DFT results

ordered Sc0.2In0.6Ga0.2N [R3m], neutral missing N atom (next to 1 Ga and 3 In), 30-site supercell by DD-r2SCANH (remark: doubtful) => net spin magnetic moment per cell 0.500 Bohr magnetons, largest atomic spin magnetic moment 0.050 Bohr magnetons
Ba3MgY3Se8 [R-3m] by HISS => average DOS within approximately ±0.4 eV of the Fermi level 0.200 states/eV per atom
ordered ZnLuAl0.5Ga0.5SeTe3 [P1] by HSE06 => enthalpy of formation -0.85 eV atom⁻¹
HfZrTa2Si2, (100) film, about 8 Å thick, with Mo for the outermost Ta by LDA => average DOS within approximately ±0.2 eV of the Fermi level 1.097 states/eV per atom, spin polarisation in the vicinity of the Fermi level -0.28 %, largest atomic spin magnetic moment 0.048 Bohr magnetons
cadmium(II) bromide (CdBr2) [R-3m], freestanding sheet, 1 ML by rVV10 => CBM depth below vacuum 4.31 eV
ordered Sn0.4Ge0.2Si0.4 [C2/m] by r2SCAN => atomic volume 26.0 Å³/atom
YDS (Y2Si2O7) [P21/m] by HSE06 => calculated largest gap near E_F 7.072 eV, calculated E_gap (HOMO-LUMO) 7.072 eV
ordered Ba0.5Sr0.5MnF6 [R-3m] by PBEsol => theoretical density 4.523 g cm⁻³, mean distance to the closest neighbouring atom 1.922 Å, unit-cell parameter a 7.223 Å, c 13.72 Å, mean separation ⟨d⟩ between strontium and its 12 closest neighbors 2.683 Å, mean separation ⟨d⟩ between barium and its 12 closest neighbors 2.794 Å
potassium azide (KN3) [R-3m], (11-20) face, 8.3 Å slab by HSE06 => calculated lowest direct bandgap 4.857 eV
Se4 Sn1 Sr2 [Ama2], Bi-on-Se substitution (4-fold site), 1 out of 16 by r2SCAN => ΔE_sub 2.83 eV
ordered Sn0.6Ge0.4SSe [Cm] by rVV10 (remark: without LO-TO splitting) => highest phonon wavenumber at q = 0 (without LO–TO splitting) 305 cm⁻¹
RuPt [P4/nmm], neutral Ru-on-Pt antisite, 36-atom cell, Ru-rich by PBEsol => E_form 0.27 eV
Au1 Ba1 Si1 Zn2(100) surface [I4mm], 6.6 Å slab by TASK => average DOS within approximately ±0.2 eV of the Fermi level 0.426 states/eV per atom
Mo1 Ta6(001) surface [I4/mmm], 11.5 Å slab by HSE06 (remark: doubtful: it includes the strain energy of another functional's geometry) => specific surface energy 2.74 J/m^2
Hf1 Nb1 S8 Sn2, freestanding sheet by SOGGA => work function 5.64 eV
Ca1 Co1 Ge2 Ni1 [I-4m2], neutral missing Co atom, 25-atom host supercell, chemical potentials taken from the elemental phases by HSE06 (remark: doubtful: it includes the strain energy of another functional's geometry) => E_form 0.80 eV
Ir2 Si1 [Pnma], Ga-on-Si substitution, 1 out of 8 by r2SCAN+SOC => average DOS within approximately ±0.4 eV of the Fermi level 0.453 states/eV per atom
platinum diselenide (PtSe2) [R-3m], freestanding sheet, number of layers: 2 by HSE12s => calculated lowest direct bandgap 1.764 eV
Nb2GaC [R-3m], (11-20) surface, 9.4 Å film by r2SCAN => mean distance to the closest neighbouring atom 2.295 Å, geometric slab thickness excluding atomic radii 7.838 Å, minimum nearest-neighbour distance 2.091 Å
ordered Sn0.375Ge0.25Si0.375 [Pmm2], neutral Sn-on-Ge antisite defect (site 1 of 2), 32-atom host supercell, chemical potentials taken from the elemental phases by MS1 (remark: doubtful: it includes the strain energy of another functional's geometry) => E_form 0.13 eV
Pd1 Zn7 [Fm-3m], neutral Pd-on-Zn antisite defect (next to 2 Pd and 10 Zn), 32-site supercell by HSEsol => average DOS within approximately ±0.4 eV of the Fermi level 0.193 states/eV per atom
Hf1 S6 Zr2, Sb-on-Hf substitution in a sheet, 1 out of 4 by HSE06 => ionization potential 6.48 eV
Cs1 H3 O6 P2 [P-1], neutral missing O atom (site 2 of 6), 24-atom host supercell, chemical potentials taken from the elemental phases by WC (remark: doubtful: it includes the strain energy of another functional's geometry) => E_form 3.57 eV
Bi3 In13 [Amm2], neutral missing Bi atom (next to 2 Bi and 10 In), Bi-rich limit, 32-atom supercell by HSE06 (remark: doubtful: it includes the strain energy of another functional's geometry) => E_form -0.10 eV
MnRhCl6 [C2], sheet, 2 layers by GW (G0W0 from r2SCAN) => calculated E_g 2.13 eV
Ge4 Hf4 Ni1 Pd1 Pt2 [Cm] by r2SCAN => enthalpy of formation -0.94 eV atom⁻¹
ordered W0.5Mo0.5S0.5Se1.5 [P2/m] by HSE03 => calculated largest gap near E_F 1.162 eV, calculated E_gap (HOMO-LUMO) 1.162 eV
Al1 Cu5 Pt6(010) surface [Cmmm], 11.7 Å slab by HSE06 => calculated E_g 0.00 eV
Ba1 Bi2 Mg2 [I4/mmm] by r2SCAN => effective mass of electrons 0.28 m0
Fe5NiB6 [Amm2], neutral Fe vacancy (site 2 of 3), 36-atom cell, from the pure elements by r2SCAN (remark: doubtful: it includes the strain energy of another functional's geometry) => E_form 1.51 eV
Al2 Si2 Yb1 [P-3m1], neutral missing Al atom, 30-site supercell by r2SCAN => mean radial displacement of the defect's first coordination shell (positive outward) -0.001 Å, max. displacement of host atoms 0.108 Å
Al2 Ga2 N1 P3(010) surface [Cm], 3.7 Å slab by HSE06 => calculated E_g 3.24 eV